Computed values

When the reaction Ru(dmpd)2* → Ru(CH3C(CH2)CHC(CH2)CH2)(dmpd)* + H* on Ru(10-15) (dmpd: 2,4-dimethylpentadienyl) is calculated with harmonic transition-state theory on optB88-vdW//rev-vdW-DF2 (remark: the same calculation in rev-vdW-DF2 missed its lab check on barriers), the log10 of the forward rate constant in s⁻¹ (200 °C) is 6.1, the log10 of the forward rate constant in s⁻¹ (300 °C) is 7.2, the log10 of the forward rate constant in s⁻¹ (400 °C) is 8.0, the log10 of the backward rate constant in s⁻¹ (300 °C, per site at unit coverages) is -6.7 and the log10 of the reaction probability per collision from the gas (300 °C) is 0.0.
We ran harmonic transition-state theory on RPBE//rev-vdW-DF2 on the reaction Zn(C2H5)(dmap)* → Zn(dmap)* + C2H5* on Ni(111) (dmap: 1-dimethylamino-2-propoxide) and found that its log10 of the forward rate constant in s⁻¹ (200 °C) is 6.6, its log10 of the forward rate constant in s⁻¹ (300 °C) is 7.6, its log10 of the forward rate constant in s⁻¹ (400 °C) is 8.3, its log10 of the backward rate constant in s⁻¹ (300 °C, per site at unit coverages) is 7.6 and its log10 of the reaction probability per collision from the gas (300 °C) is -9.1.
When the reaction Mo(N(CH3)2)* + O* → Mo(CH3NCH2)* + OH* on Mo(110) is calculated with harmonic transition-state theory on RPBE//rev-vdW-DF2, the log10 of the forward rate constant in s⁻¹ (200 °C, per site at unit coverages) is -4.2, the log10 of the forward rate constant in s⁻¹ (300 °C, per site at unit coverages) is -1.3, the log10 of the forward rate constant in s⁻¹ (400 °C, per site at unit coverages) is 0.7 and the log10 of the backward rate constant in s⁻¹ (300 °C, per site at unit coverages) is 3.7.
We ran harmonic transition-state theory on r2SCAN+rVV10//rev-vdW-DF2 on the elementary step CCCCC* → CCCC* + C* on the Ru/Si-terminated (110) surface of RuSi in the CsCl structure (remark: the same calculation in rev-vdW-DF2 missed its lab check on barriers) and found that its log10 of the forward rate constant in s⁻¹ (200 °C) is -4.9, its log10 of the forward rate constant in s⁻¹ (300 °C) is -1.8 and its log10 of the forward rate constant in s⁻¹ (400 °C) is 0.3.
We ran harmonic transition-state theory on r2SCAN+rVV10//rev-vdW-DF2 on SiH2I(ads) → SiH2(ads) + I(ads) on Si-terminated C54-phase TiSi2(111) (remark: the same calculation in rev-vdW-DF2 missed its lab check on barriers) and found that its log10 of the forward rate constant in s⁻¹ (200 °C) is 11.7, its log10 of the forward rate constant in s⁻¹ (300 °C) is 11.8, its log10 of the forward rate constant in s⁻¹ (400 °C) is 11.9 and its log10 of the backward rate constant in s⁻¹ (300 °C, per site at unit coverages) is 9.5.
When the elementary step MoO(NH)* → MoON* + H* on β-Mo2N(001) (Mo/N termination) is calculated with harmonic transition-state theory on r2SCAN+rVV10//rev-vdW-DF2 (remark: the same calculation in rev-vdW-DF2 missed its lab check on barriers), the log10 of the forward rate constant in s⁻¹ (200 °C) is -3.3, the log10 of the forward rate constant in s⁻¹ (300 °C) is -0.4, the log10 of the forward rate constant in s⁻¹ (400 °C) is 1.7 and the log10 of the backward rate constant in s⁻¹ (300 °C, per site at unit coverages) is 3.8.
We ran harmonic transition-state theory on r2SCAN+rVV10//rev-vdW-DF2 on the reaction Mo(Cp)* + H* → Mo* + CpH* on Si-terminated tetragonal MoSi2(112) (remark: the same calculation in rev-vdW-DF2 missed its lab check on barriers; the saddle is only one stage's, and another may be higher; a much lower path may exist; DFT didn't follow the whole path) and found that its log10 of the forward rate constant in s⁻¹ (200 °C, per site at unit coverages) is -20.1, its log10 of the forward rate constant in s⁻¹ (300 °C, per site at unit coverages) is -14.4, its log10 of the forward rate constant in s⁻¹ (400 °C, per site at unit coverages) is -10.3 and its log10 of the backward rate constant in s⁻¹ (300 °C, per site at unit coverages) is 6.8.
When the H-transfer step from adsorbed CH3NH2 to the Ir(111) surface, CH3NH2* → CH2NH2* + H* is calculated with harmonic transition-state theory on r2SCAN+rVV10//rev-vdW-DF2 (remark: the same calculation in rev-vdW-DF2 missed its lab check on barriers), the log10 of the forward rate constant in s⁻¹ (200 °C) is 4.9, the log10 of the forward rate constant in s⁻¹ (300 °C) is 6.2, the log10 of the forward rate constant in s⁻¹ (400 °C) is 7.1, the log10 of the backward rate constant in s⁻¹ (300 °C, per site at unit coverages) is 3.6 and the log10 of the reaction probability per collision from the gas (300 °C) is 0.0.
We ran harmonic transition-state theory on optB88-vdW//rev-vdW-DF2 on AlFI2(a) → AlFI(a) + I(a) on CoAl(110)-Al/Co (remark: the same calculation in rev-vdW-DF2 missed its lab check on barriers; an adsorbate has partly split) and found that its log10 of the forward rate constant in s⁻¹ (200 °C) is 11.2, its log10 of the forward rate constant in s⁻¹ (300 °C) is 11.4 and its log10 of the forward rate constant in s⁻¹ (400 °C) is 11.6.
We ran harmonic transition-state theory on RPBE//rev-vdW-DF2 on the reaction Ti(CH3)(NH3)Cp2* → Ti(CH3)(NH2)Cp2* + H* on N/Ti-terminated TiN(100) and found that its log10 of the forward rate constant in s⁻¹ (200 °C) is 4.3, its log10 of the forward rate constant in s⁻¹ (300 °C) is 5.7, its log10 of the forward rate constant in s⁻¹ (400 °C) is 6.7 and its log10 of the backward rate constant in s⁻¹ (300 °C, per site at unit coverages) is 5.9.
We ran harmonic transition-state theory on optB88-vdW//rev-vdW-DF2 on the reaction cyclo[C(CH2CH3)CH2CH2CH2CH]* → cyclo[C(CH2CH3)CH2CH2CHCH]* + H* on Ni/Si-terminated NiSi(010) (axes b < a < c) (remark: the same calculation in rev-vdW-DF2 missed its lab check on barriers) and found that its log10 of the forward rate constant in s⁻¹ (200 °C) is 0.8, its log10 of the forward rate constant in s⁻¹ (300 °C) is 2.9, its log10 of the forward rate constant in s⁻¹ (400 °C) is 4.4, its log10 of the backward rate constant in s⁻¹ (300 °C, per site at unit coverages) is 5.4 and its log10 of the reaction probability per collision from the gas (300 °C) is -0.1.
When the reaction Al(dmap)(CH3)* → Al(dmap)* + CH3* on Cu(111) (dmap: 1-dimethylamino-2-propoxide) is calculated with harmonic transition-state theory on optB88-vdW//rev-vdW-DF2 (remark: the same calculation in rev-vdW-DF2 missed its lab check on barriers), the log10 of the forward rate constant in s⁻¹ (200 °C) is 4.8, the log10 of the forward rate constant in s⁻¹ (300 °C) is 6.2, the log10 of the forward rate constant in s⁻¹ (400 °C) is 7.2 and the log10 of the backward rate constant in s⁻¹ (300 °C, per site at unit coverages) is 10.8.